First-principles data

Within HSE06, a CrSbS₃(001) slab (space group Pnma, #62) (12.5 Å thick) is found to have a net spin moment of 0.60 μB per atom. Within HSE06, the (100) surface of Ti2NiAl (space group I4/mmm) (8.2 Å film) is found to have a WF of 4.23 eV. Within r2SCAN, the (100) surface of SrRh2Zn2 (space group I4/mmm) (10.6 Å film) is found to have a mean NN distance of 2.610 Å, a film thickness (nucleus to nucleus) of 8.469 Å and a minimum interatomic distance of 2.431 Å. a MgFeRhPt(110) slab (space group F-43m, #216) (4.3 Å thick) was studied in PBEsol, where its net spin moment equals 1.02 μB per atom. Within SG4, RuIr₃ (space group P6₃/mmc, #194) is found to have a density of states within about 0.2 eV of the Fermi energy of 1.092 states/eV per atom. a Ba₂NbN₃(001) slab (space group C2/c, #15) (6.6 Å thick) was studied in HSE06, where its CBM depth below vacuum equals 1.37 eV. a Ti₄IrCo(101) slab (space group P4/mmm, #123) (11.5 Å thick) was studied in BLYP, where its WF equals 2.34 eV. The (110) surface of Ta4WMo5 (space group P4/mmm) (4.5 Å film) was studied in r2SCAN+SOC, where its WF equals 4.58 eV. A Sn-on-Ga substitution (Sn_Ga) (site 2 of 2) in D022 HfGa₃ (1 out of 27) was studied in LDA, where its density of states within about 0.4 eV of the Fermi energy equals 0.268 states/eV per atom. A neutral Ga monovacancy (V_Ga) (6-fold site) in Sr₃Ni₃Ga₄ (space group R3m, #160) (30-atom simulation cell) was studied in r2SCAN, where its average outward movement of the atoms coordinating the defect site equals -0.021 Å and its largest displacement of a host atom equals 0.099 Å. Within LDA, the (100) surface of CaRuP (space group P4/nmm) (12.1 Å film) is found to have a calculated electronic band gap of 0.00 eV. MgCd₅Zn₆S₉Se₃ (space group Cm, #8) (dopants far apart) was studied in PET-OMAD-S (machine-learned potential), where its pairwise interaction energy ΔE_int (positive = repulsive) equals 0.201 eV. CaYTeSe (space group R3m, #160) was studied in PET-OMAD-S (machine-learned potential), where its VRH shear modulus G equals 31.11 GPa, its isotropic Young's modulus in the Voigt–Reuss–Hill (VRH) scheme equals 78.59 GPa, its c11 equals 94.70 GPa, its c12 equals 24.69 GPa, its c13 equals 44.67 GPa and its c33 equals 80.05 GPa. A P-on-S substitution (P_S) (site 2 of 2) in ZrPt₂S₂Te₄ (space group P3m1, #156) (1 out of 8) was studied in OFR2, where its density of states within about 0.4 eV of the Fermi energy equals 0.308 states/eV per atom. Ti₄C₃Sb (space group P6₃/mmc, #194) was studied in PBEsol, where its enthalpy of formation equals -0.86 eV/atom. Within LDA, an As-on-Sb substitution (As_Sb) (5-fold site) in a sheet of InSb₂S₄F (1 out of 8) (remark: doubtful) is found to have an ionisation energy of 6.15 eV.